Simulation summary

With PBE, we obtain for Y2TaNbO8 in P-4m2 (2 + 2 superlattice) a density of 5.360 g/cm³, an average nearest-neighbor distance of 2.026 Å, a cell length a of 4.020 Å, a c-axis length of 22.23 Å, an average distance d_avg from Nb to the 6 nearest atoms of 2.011 Å and an average distance d_avg from Ta to the 6 nearest atoms of 2.013 Å.

Calculations on MoWS2Te2 in P3m1 (1 + 1 superlattice) with PBE+D3(BJ) yield a density of 8.153 g/cm³, an average nearest-neighbor distance of 2.519 Å, a cell length a of 3.318 Å, a c-axis length of 12.80 Å, an average distance d_avg from W to the 6 nearest atoms of 2.572 Å and an average distance d_avg from Mo to the 6 nearest atoms of 2.565 Å.

Calculations on BaO2 in Cmcm with PBEsol yield a density of 4.555 g/cm³, an average nearest-neighbor distance of 1.869 Å, a cell length a of 5.936 Å, a lattice constant b of 7.967 Å, a c-axis length of 5.221 Å and an average distance d_avg from Ba to the 8 nearest atoms of 2.697 Å. In experiments on BaO2 (tetragonal, I4/mmm), the density is 5.43 g/cm³.

Calculations on orthorhombic Fe2CoPt3NiRh in Pmm2, orthorhombic (superlattice period 1 + 1) with PBE yield a density of 14.07 g/cm³, an average nearest-neighbor distance of 2.621 Å, a cell length a of 3.807 Å, a lattice constant b of 3.815 Å, a c-axis length of 7.458 Å and an average distance d_avg from Ni to the 12 nearest atoms of 2.640 Å.

With PBE, we obtain for Ti4Al2CN in P-6m2 (2 + 2 superlattice) a density of 4.138 g/cm³, an average nearest-neighbor distance of 2.286 Å, a cell length a of 3.034 Å, a c-axis length of 27.32 Å, an average distance d_avg from N to the 6 nearest atoms of 2.094 Å and an average distance d_avg from C to the 6 nearest atoms of 2.099 Å. When Ti2AlC0.5N0.5 (alloy, 211 MAX phase, P63/mmc) is measured, the density is 4.2 g/cm³.

With PBEsol, we obtain for Ag2Ga2SeSTe2 in P3m1 (2 + 2 superlattice) a density of 7.047 g/cm³, an average nearest-neighbor distance of 2.714 Å, a cell length a of 3.776 Å, a c-axis length of 27.54 Å, an average distance d_avg from Se to the 6 nearest atoms of 2.724 Å and an average distance d_avg from S to the 6 nearest atoms of 2.657 Å.

Calculations on cubic TiPtSi in F-43m, cubic with LDA yield a density of 9.174 g/cm³, an average nearest-neighbor distance of 2.516 Å, a cell length a of 5.811 Å and an average distance d_avg from Si to the 4 nearest atoms of 2.516 Å.

With PBE, we obtain for trigonal CrFeCN in P3m1, trigonal (superlattice period 1 + 1) a density of 5.798 g/cm³, an average nearest-neighbor distance of 1.906 Å, a cell length a of 3.301 Å, a c-axis length of 4.061 Å, an average distance d_avg from N to the 4 nearest atoms of 1.932 Å and an average distance d_avg from C to the 4 nearest atoms of 1.935 Å.

With PBEsol, we obtain for orthorhombic CoRhNi2Cu2 in Pmm2, orthorhombic (superlattice period 1 + 1) a density of 9.920 g/cm³, an average nearest-neighbor distance of 2.461 Å, a cell length a of 2.543 Å, a lattice constant b of 3.510 Å, a c-axis length of 7.622 Å and an average distance d_avg from Co to the 12 nearest atoms of 2.490 Å.

Calculations on CuAu-I-type GaSb0.5As0.5 (superlattice period 1 + 1) with PBEsol yield a density of 5.458 g/cm³, an average nearest-neighbor distance of 2.523 Å, a cell length a of 4.167 Å, a c-axis length of 5.889 Å, an average distance d_avg from Sb to the 4 nearest atoms of 2.612 Å and an average distance d_avg from As to the 4 nearest atoms of 2.493 Å.

With PBE, we obtain for Ta2NbCrP4 in Pmn21 (2 + 2 superlattice) a density of 8.637 g/cm³, an average nearest-neighbor distance of 2.459 Å, a cell length a of 3.288 Å, a lattice constant b of 13.02 Å, a c-axis length of 5.665 Å and an average distance d_avg from Nb to the 6 nearest atoms of 2.550 Å.

With r2SCAN, we obtain for Pb2Cd2Se2TeS in Pc (2 + 2 superlattice) a density of 7.262 g/cm³, an average nearest-neighbor distance of 2.802 Å, a cell length a of 7.450 Å, a lattice constant b of 8.429 Å, a c-axis length of 7.440 Å and a ∠(a, c) of the conventional cell of 110.5 deg.